Simulation summary

Calculations on Na2CdF6 in Fm-3m, no. 225 with HSE06 (remark: doubtful: a missing or small moment may come from starting with too little spin, or none) yield a density of states within about 0.2 eV of the Fermi energy of 0.657 states/eV per atom.
Calculations on CaLaPd2As2 in P-3m1, no. 164 (+3.6% uniaxial deformation along [11-20], cell otherwise fixed) with r2SCAN+D3(BJ) yield a density of states within about 0.2 eV of the Fermi energy of 0.316 states/eV per atom, an E_strain of 14.04 meV atom⁻¹ and a uniaxial stress (+ tensile, − compressive) of 5.879 GPa.
Calculations on delta-AuSn in P6_3/mmc, no. 194 (+1% uniaxial strain parallel to [11-20]) with HSE06 yield a density of states within about 0.2 eV of the Fermi energy of 0.305 states/eV per atom and a mean Fermi velocity ⟨vF⟩ of 12.59 10⁵ m/s.
With WC, we obtain for Ta3W4Nb in Pmm2, no. 25 a density of states within about 0.2 eV of the Fermi energy of 0.928 states/eV per atom.
Calculations on AuZn5 in P-62m, no. 189 (at a pressure of 2.5 GPa) with TM yield a density of states within about 0.2 eV of the Fermi energy of 0.157 states/eV per atom.
With r²SCAN, we obtain for Sc2Sb in P4/nmm a density of states within about 0.2 eV of the Fermi energy of 0.863 states/eV per atom, a direction-averaged Drude plasma frequency of 2.800 eV, an ωp (basal plane) of 3.315 eV, a ħω_p,c of 1.244 eV, a (ρλ)_avg over directions of 19.30 10⁻¹⁶ Ω m² and a ρλ figure of merit for basal-plane transport of 13.89 10⁻¹⁶ Ω m².
Calculations on MnFe3Ni2Ge2 in Fmmm with r²SCAN yield a density of states within about 0.2 eV of the Fermi energy of 0.673 states/eV per atom, a DOS spin polarization near EF of -24.76 % and a largest atomic spin magnetic moment of 3.238 μ_B.
Calculations on L12 AuTi3 with LDA yield a density of states within about 0.2 eV of the Fermi energy of 1.657 states/eV per atom and a mean Fermi velocity ⟨vF⟩ of 1.840 10⁵ m/s.
With GGA-PBEsol, we obtain for Au5Sn in C2, no. 5 a density of states within about 0.2 eV of the Fermi energy of 0.279 states/eV per atom, a direction-averaged Drude plasma frequency of 6.443 eV and a (ρλ)_avg over directions of 11.80 10⁻¹⁶ Ω m².
With GGA-PBEsol, we obtain for TiNb2Rh3 in P4/mmm, no. 123 a density of states within about 0.2 eV of the Fermi energy of 0.750 states/eV per atom, a GH of 81.38 GPa, an E_Hill of 218.8 GPa, an elastic stiffness constant C11 of 372.4 GPa, an elastic stiffness constant C12 of 129.3 GPa and an elastic stiffness constant C13 of 186.4 GPa.
With GGA-PBEsol, we obtain for AuGaO2 in R-3m, no. 166 (at a pressure of 5 GPa) a density of states within about 0.2 eV of the Fermi energy of 0.068 states/eV per atom.
Calculations on MoWAl in I4mm, no. 107 with r2SCAN+SOC yield a density of states within about 0.2 eV of the Fermi energy of 0.742 states/eV per atom and a mean Fermi velocity ⟨vF⟩ of 3.605 10⁵ m/s.
With r2SCAN+rVV10, we obtain for HfZr2N2 in Immm, no. 71 a density of states within about 0.2 eV of the Fermi energy of 0.466 states/eV per atom.
Calculations on VTiSi in P4/nmm with r²SCAN yield a density of states within about 0.2 eV of the Fermi energy of 0.732 states/eV per atom, a direction-averaged Drude plasma frequency of 3.956 eV, an ωp (basal plane) of 4.436 eV, a ħω_p,c of 2.755 eV, a (ρλ)_avg over directions of 11.14 10⁻¹⁶ Ω m² and a ρλ figure of merit for basal-plane transport of 9.177 10⁻¹⁶ Ω m².
Calculations on Zr2AuCu in I4/mmm, no. 139 with r²SCAN yield a density of states within about 0.2 eV of the Fermi energy of 1.002 states/eV per atom, a mean Fermi velocity ⟨vF⟩ of 4.778 10⁵ m/s, a ħω_p,c of 5.832 eV, a (ρλ)_avg over directions of 6.696 10⁻¹⁶ Ω m², a ρλ figure of merit for basal-plane transport of 6.010 10⁻¹⁶ Ω m² and a ρ × λ parallel to the c axis of 8.678 10⁻¹⁶ Ω m².
With r²SCAN, we obtain for AgAl in P2_13, no. 198 a density of states within about 0.2 eV of the Fermi energy of 0.203 states/eV per atom.
Calculations on ScTi2B6 in P6/mmm, no. 191 (with the lattice vectors of ScV2B6) with WC yield a density of states within about 0.2 eV of the Fermi energy of 0.180 states/eV per atom.
With r2SCAN+SOC, we obtain for La2ZnSi in Pmc21 a density of states within about 0.2 eV of the Fermi energy of 0.958 states/eV per atom.
Calculations on TiIrCu in Cmcm, no. 63 with BEEF-vdW yield a density of states within about 0.2 eV of the Fermi energy of 0.442 states/eV per atom.
Calculations on NaBVO4 in I-4, no. 82 with PBEsol+SOC yield a density of states within about 0.2 eV of the Fermi energy of 0.390 states/eV per atom, a largest atomic spin magnetic moment of 0.929 μ_B and a largest single-atom μ_orb (magnitude) of 0.031 μ_B.
Calculations on Ca4AuCu in I422, no. 97 (biaxially strained by +2% in the (001) plane, cell otherwise fixed) with r²SCAN yield a density of states within about 0.2 eV of the Fermi energy of 0.693 states/eV per atom, an E_strain of 5.980 meV atom⁻¹ and an avg. in-plane stress (+ = tension) of 1.574 GPa.
With r2SCAN+D3(BJ), we obtain for 1T-NbTe2 in P-3m1 (+2.25% uniaxial strain along [11-20], other dimensions held) a density of states within about 0.2 eV of the Fermi energy of 0.649 states/eV per atom, a mean Fermi velocity ⟨vF⟩ of 4.372 10⁵ m/s, an E_strain of 4.414 meV atom⁻¹ and a uniaxial stress (+ tensile, − compressive) of 2.322 GPa.
With GGA-PBEsol, we obtain for CaAl2Si2 in P63/mmc a density of states within about 0.2 eV of the Fermi energy of 0.193 states/eV per atom, a GH of 34.16 GPa, an E_Hill of 87.01 GPa, an elastic stiffness constant C11 of 129.8 GPa, an elastic stiffness constant C12 of 46.64 GPa and an elastic stiffness constant C13 of 34.85 GPa.
With TM, we obtain for In2Ga3P2Sb3 in R3m, no. 160 (with the lattice vectors of In2Ga3P2As3) a density of states within about 0.2 eV of the Fermi energy of 0.084 states/eV per atom.